[r²SCAN] interstitial B at the coincidence interface of Al3Sc(111) with N-terminated TiN(111), one solute atom per 0.87 nm², matched at 1:4 surface cells, rotated by 0°, TiN strained by -3.4% and -3.4% (remark: not checked against measurements; an idealized interface, with no sites tried inside the TiN): segregation energy from an interstitial site in bulk Al3Sc (negative if bound) (most stable site) = -0.04 eV
[RPBE] interstitial O at the coincidence interface of Al3Sc(111) with N-terminated wurtzite AlN(000-1), one solute atom per 1.16 nm², matched at 4:13 surface cells, rotated by 13.9°, AlN strained by 3.2% and 3.2% (remark: not checked against measurements; an idealized interface, with no sites tried inside the AlN): segregation energy from an interstitial site in bulk Al3Sc (negative if bound) (most stable site) = -1.62 eV